Simulation summary

transition-state theory on r2SCAN+rVV10 run on a-SiO2 with a surface OH coverage of 4.1 per nm², reaction O-H* + SiH2(NEt2)2 → O-SiH2(NEt2)* + HNEt2 (SiH2(NEt2)2 = bis(diethylamino)silane) at a full inhibitor layer of (dimethylamino)trimethylsilane (bound by SiMe3(NMe2) + H* → SiC3H9* + C2H7N; 2.8 per nm²), less one molecule per cell,, 10 Pa gas pressure, 1.45 nm² cell (remark: not checked against measurements; one patch of a glass that a learned potential made; the slab has a lower form; with estimated vibrations) finished: log10 of net reaction events per site per second at 150 °C, disregarding competing reactions = -2.9, log10 of net reaction events per site per second at 250 °C, disregarding competing reactions = -3.1, log10 of net reaction events per site per second at 350 °C, disregarding competing reactions = -3.1
transition-state theory on rev-vdW-DF2//r2SCAN+rVV10 run on TiN(100) (clean surface), 1,2,4-triazole adsorbed, 10 Pa gas pressure, 1.16 nm² cell (remark: not checked against measurements) finished: log10 of the equilibrium site occupancy (fraction of sites) by the intact molecule at 250 °C, neglecting reactions = -3.5
LAK ΔSCF on r2SCAN geometries run on amorphous In-Zn-O with In:Zn = 1:2, Zn atom (neighbours O at 1.89, 1.96 and 1.99 Å; H at 1.76 Å; nearest metal Zn at 2.86 Å; 1.76 Å from the defect) at an O vacancy holding one H (charge +1; as H on metal; the missing O was bonded to 1 In and 2 Zn; nearest metals Zn at 1.9 Å, In at 2.0 Å, Zn at 2.0 Å, In at 3.2 Å and Zn at 3.3 Å) (remark: not checked against measurements; a learned potential made the glass; without the cell's charged background, about 0.2 eV higher per unit of positive charge) finished: Zn 2p XPS binding energy shift vs. the mean over Zn atoms in the defect-free film = 0.26 eV
rev-vdW-DF2 run on ring cleavage of surface-bound cyclo[C(CHC)CHCHCHCH] to give the open-chain species CHCHCHCHCCHC* on Ni(111) finished: transition-state C–C bond length for the bond being broken = 2.02 Å, TS imaginary mode frequency with a frozen slab (absolute value) = 371 cm⁻¹, net charge on the adsorbate at the saddle point (Bader partitioning) = -0.97 e, ZPE correction to E_a,fwd = -0.08 eV
PBEsol ΔSCF on r2SCAN geometries run on MIM structure with a monoclinic HfO2(010) dielectric, TiN(001) electrodes and 7.5 × 10¹⁴ cm⁻² of excess O, Hf atom (bonded to 1 F at 2.02 Å and 5 O at 2.02 to 2.19 Å; bonded to the added F; 3.1 Å into the monoclinic HfO2(010) from the electrode's outer plane) at F on O's site (1.6 Å into the monoclinic HfO2(010) from the electrode's outer plane) in a stack (remark: atoms' shifts narrowly missed their lab check; one small model of the interface; the shift's zero is unsure by a few tenths of an eV; the frozen core made Hf's shifts 21% too large in test molecules) finished: ΔE_B(Hf 4f) with respect to the mean E_B 3 to 5.5 Å from the metal in monoclinic HfO2(010) without the defect = 0.23 eV, Hf 4f binding energy shift due to initial-state effects, taking as reference the mean line 3 to 5.5 Å from the metal in the defect-free monoclinic HfO2(010) film = 0.20 eV, screening part of the Hf 4f XPS chemical shift, measured from the mean line position 3–5.5 Å away from the metal in (010)-oriented monoclinic HfO2 with the defect absent = 0.03 eV
transition-state theory on ωB97M-V//r2SCAN+rVV10 run on hydroxylated m-ZrO2(-111) slab carrying 4.5 bridging OH per nm², reaction [C5H7O2]* + MoO2Cl2 → Cl* + [C5H7O2]MoO2Cl* at a full inhibitor layer of acetylacetone (enol) (bound by Hacac + OH* → C5H7O2* + H2O; 3.0 per nm²), 10 Pa gas pressure, 1.33 nm² cell (remark: not checked against measurements; an unconfirmed saddle; with estimated vibrations) finished: common logarithm of the forward reaction rate coefficient (per second, from the adsorbed state) at 400 °C = 4.5
ωB97M-V/SMD//B3LYP-D4 with no outer waters run on [Mn(C2O4)(H2O)4] (solvent: water), octahedral, sextet, ligand bound by 2 carboxyl O; ligand, in any protonation state: oxalate finished: smallest Mn–O_carboxyl WBI = 0.18, highest Mn–O(carboxyl) Wiberg bond order = 0.19, Wiberg bond index for Mn–O(aqua) = 0.14
r2SCAN+rVV10//rev-vdW-DF2 run on CH3C(CH3)C(CH3)CH3(ads) → CH3C(CH2)C(CH3)CH3(ads) + H(ads) on the Ru(0001) surface (remark: not checked against measurements) finished: energy change of the surface reaction, each species adsorbed on its own = -0.69 eV
binary-encounter-Bethe (BEB) theory on Hartree-Fock orbitals with an ωB97M-V threshold run on gaseous Sn(NEtMe)2, name: bis(ethylmethylamido)tin (remark: not checked against measurements) finished: electron collisional ionisation rate coefficient in a Maxwellian plasma with kT_e = 2 eV = 1.1e-15 m³/s, electron collisional ionisation rate coefficient in a Maxwellian plasma with kT_e = 3 eV = 6.8e-15 m³/s, electron collisional ionisation rate coefficient in a Maxwellian plasma with kT_e = 5 eV = 3.8e-14 m³/s, electron collisional ionisation rate coefficient in a Maxwellian plasma with kT_e = 10 eV = 1.8e-13 m³/s
HSE run on 3C-SiC [F-43m], As migration by the interstitial mechanism, path: the lowest for long-range travel, charge +1 (remark: a change of spin could lower the barrier; a rival form or path lies close; not checked against measurements) finished: activation volume for migration (positive when the barrier increases with pressure) = -6.2 Å^3, minimum ∂E_m/∂ε_biax over orientations, (001) plane, tensile strain positive = 65 meV/%, biaxial strain sensitivity of the activation energy for migration, (001) plane, tension positive, signed maximum over orientations = 170 meV/%, lowest (signed) strain coefficient of the migration energy among orientations, under uniaxial tension along [110] = -54 meV/%, largest (most positive) strain coefficient of the migration energy among orientations, under uniaxial tension along [110] = 175 meV/%
PW6B95-D3(BJ)//ωB97X-D3(BJ) run on product complex of the gas-phase reaction WF6 + Si(OH)(CH3)(OSiH3)2 → W(OSi(CH3)(OSiH3)2)F5 + HF, singlet; second reactant: a molecular model of a silanol beside a methyl; surface modeled: a low-k organosilicate (remark: not checked against measurements) finished: enthalpy change from the free reactants at 298 K = -57.2 kJ/mol
r²SCAN run on indium at the coincidence-lattice interface of molybdenum (110) with the aluminum-terminated (0001) face of α-phase Al2O3, area per solute 0.77 nm², supercell with 11:4 surface cells, rotation angle 7.1°, in-plane strains in Al2O3 of 2.4% and -3.9% (remark: not checked against measurements; an idealized interface, with no sites tried inside the Al2O3; the cell's two interfaces act on each other across the thin layer) finished: ΔE_seg (free surface) for a solute moving from a bulk Mo substitutional site onto the Mo fracture surface, negative if bound = -2.78 eV
ωB97M-V/SMD//B3LYP-D4 run on Si-O cleavage in SiF3-OPO(OH)2 (cluster model of PSG, etchant: HF, solvent: water), 3 additional explicit H₂O, etchant at 1 mol L⁻¹, associative reaction path (remark: this method missed its lab check) finished: IM3 adduct electronic energy (vs. free reactants) = -89.3 kJ/mol, electronic energy of the fourth transition state relative to the separated reactants (Si-O breaks and H transfer) = -83.6 kJ/mol, electronic energy of the post-reaction complex with respect to the separated reactants = -105.6 kJ/mol
ωB97M-V/C-PCM//B3LYP-D4 run on aqueous cleavage of the Si-O bond of Si(OH)-O at a corner of the cage Si4O6, whose other corners bear H (a cluster model of SiO2) by OH⁻, 3 additional explicit H₂O, etchant at 1 mol L⁻¹, associative reaction path (remark: this method missed its lab check) finished: complexation free energy at 25 °C (reactant complex minus separated reactants) = -37.7 kJ/mol, relative Gibbs free energy of TS1 (Si-O bond forming and 2 H transfers, 25 °C, separated reactants set to zero) = 24.7 kJ/mol, ΔG of the adduct intermediate with respect to the separate reactants at 25 °C = -28.2 kJ/mol, Gibbs energy at 25 °C of the second transition state, where the silicon–oxygen bond breaks, referenced to infinitely separated reactants = -21.1 kJ/mol, free energy of the product complex with respect to the isolated reactants at 25 °C = -98.4 kJ/mol
PBE0-D3(BJ)//ωB97X-D3(BJ) run on EI fragmentation GeF4(NH3) + e⁻ → [NH3]⁺ + GeF4 + 2e⁻ (gas phase) (remark: not checked against measurements) finished: thermochemical onset at 0 K = 10.75 eV
r²SCAN run on a-HfO2/a-SiO2 between TiN(001) electrodes with 1.7 extra O atoms per nm², added Al atom (bonded to 5 O at 1.83 to 2.06 Å; 2.4 Å into the amorphous HfO2 from the electrode's outer plane) at Al on Hf's site (2.4 Å into the amorphous HfO2 from the electrode's outer plane) in a stack (remark: one small model of the interface; includes a wider rearrangement of the stack) finished: net atomic charge of Al from Bader analysis of the ground state = 2.58 e, core-hole-induced increase in on-site electron occupation for bands within about 1 eV of E_F = 0.03